Calculated properties

a-In–Ga–Zn–O with cation ratio In:Ga:Zn = 2:1:1, O atom (bonded to 1 In, 1 Ga and 1 Zn at 1.84 to 2.09 Å), defect-free, quenched sample 3 / DFT (r2SCAN) (remark: such values missed their lab check; a learned potential made the glass) / NQCC C_Q for ¹⁷O: 5.70 MHz / EFG tensor asymmetry: 0.24
(001)-oriented polar orthorhombic Hf<sub>0.5</sub>Zr<sub>0.5</sub>O<sub>2</sub> (space group Pca2_1) between short-circuited tantalum-terminated TaN(111) electrodes, 6 cation planes thick, ordered alloy, rock-salt TaN strained to fit the film, abrupt single-domain model, polarization counted from cubic fluorite / PBEsol on r2SCAN+rVV10 geometries (remark: the same calculation in r2SCAN+rVV10 missed its lab check; the film is so thin that its interfaces distort its middle; an electrode reconstructed; includes any change in the interface's bonding) / change in electron Schottky barrier height on polarization reversal (P away from minus toward the electrode): -0.52 eV
Zn and Si co-doped wurtzite GaN (8.33% and 8.33% of cation sites, respectively), stress-free, one quasi-random Ga40Zn4Si4N48 cell / hybrid DFT (HSE06) (remark: not checked against measurements) / kt²: 1.3 %
charge-compensated Y-doped tetragonal ZrO<sub>2</sub> (P42/nmc) with Y on 6.25% of cation sites and vacancies on 1.56% of O sites, clamped to the polar phase's (001) plane at +2% biaxial strain, in its own lowest orientation, one quasi-random Zr30Y2O63 cell / DFT (LDA) (remark: not checked against measurements; the tetragonal cell is distorted, and is tetragonal only on average) / tr(ε<sub>∞</sub>)/3: 5.28
first intermediate in the aqueous cleavage of the Si-O bond of Si(OH)3-OH by NH2OH (by its O), 3 further explicit waters, etchant at 1 mol/L, associative path; at this point: adduct / ωB97M-V/SMD//B3LYP-D4 / Si-O WBO (bond to leaving group): 0.58 / q<sub>IAO</sub>(central Si): 1.87 e / partial charge on the leaving oxygen from intrinsic atomic orbital analysis: -0.91 e
cubic SrTiO3 (space group Pm-3m), Cu on Ti's site / hybrid DFT (HSE06) (remark: this charge state isn't settled) / r<sub>min</sub>(Cu–O), charge state q = -2: 1.98 Å / distance of the Cu atom from the lattice site, charge -2: 0.00 Å / r<sub>min</sub>(Cu–O), charge state q = -3: 2.07 Å / distance of the Cu atom from the lattice site, charge -3: 0.06 Å
polar orthorhombic (space group No. 29, Pca2_1) HfO<sub>2</sub> containing W on 12.5% of cation sites and compensating cation-site vacancies on 6.25% of cation sites, stress-free, one quasi-random Hf26W4O64 cell, single domain, axis 1 the long one and 3 along the polarization as counted from fluorite / DFT (LDA) (remark: not checked against measurements) / C11: 276 GPa / C22: 316 GPa / C33: 335 GPa / C23: 101 GPa / C13: 82 GPa / C12: 98 GPa
interstitial H in amorphous InGaZnO<sub>4</sub> (cooling rate of 3 × 10¹² K/s) / DFT (r2SCAN) (remark: a learned potential made the glass; not checked against measurements; the RPA puts such levels lower in energy; some of its traps are shallow in r2SCAN, and may ionise in a larger cell) / standard deviation over samples of the +1/-1 transition level, between each charge's most stable site: 0.11 eV